Crystal  Symmetry  Functional  Result  experiment
RbBiSe2  R-3m  SevenNet-l3i5 (machine-learned potential)  ΔH_f -0.79 eV atom⁻¹  -
Heusler MnCo2Ge  -  DFT-r2SCAN  lattice constant a 5.685 angstrom; ρ 8.872 g cm⁻³; mean distance to the closest neighbouring atom 2.462 angstrom; minimum first-shell distance around Ge 2.462 angstrom; maximum distance from Ge to its first-shell neighbors 2.462 angstrom  a = 5.743 Å (Heusler)